PET-MAD-S 1.6 (machine-learned potential) predicts that an orthorhombic ordered Sn₀.₂₅Ge₀.₇₅(110) slab (Pmm2, #25) (7.1 Å film, hydrogen-capped) has an excess energy per unit surface area vs. the bulk and free H₂ molecules of 0.562 J m-2.
PET-OMAD-S (machine-learned potential) gives the (010) surface of Si (P21/m) (11.5 Å film, hydrogen-capped) an excess energy per unit surface area vs. the bulk and free H₂ molecules of 0.099 J m-2.
PET-OMat-S (machine-learned potential) gives a cubic ordered Si₀.₅Sn₀.₅(001) slab (I2₁3, #199) (3.6 Å film, hydrogen-capped) an excess energy per unit surface area vs. the bulk and free H₂ molecules of 0.073 J m-2.
PET-MAD-S 1.6 (machine-learned potential) predicts that a monoclinic Ge₅Si(010) slab (P2₁/m, #11) (4.0 Å film, hydrogen-capped) has an excess energy per unit surface area vs. the bulk and free H₂ molecules of 0.385 J m-2.
DFT-r2SCAN predicts that the (10-10) surface of SnGe (P63mc) (3.7 Å film, hydrogen-capped) has an excess energy per unit surface area vs. the bulk and free H₂ molecules of 0.345 J m-2.
MACE-MPA-0 (machine-learned potential) predicts that the (100) surface of SnGe2 (Imma) (8.4 Å film, hydrogen-capped) has an excess energy per unit surface area vs. the bulk and free H₂ molecules of 0.288 J m-2.
DFT-PBEsol predicts that a diamond cubic Sn(311) slab (7.9 Å film, hydrogen-capped) has an excess energy per unit surface area vs. the bulk and free H₂ molecules of 0.571 J m-2.
DFT-r2SCAN gives a monoclinic Ge₂Si₅(100) slab (C2/m, #12) (15.7 Å film, hydrogen-capped) an excess energy per unit surface area vs. the bulk and free H₂ molecules of 0.395 J m-2.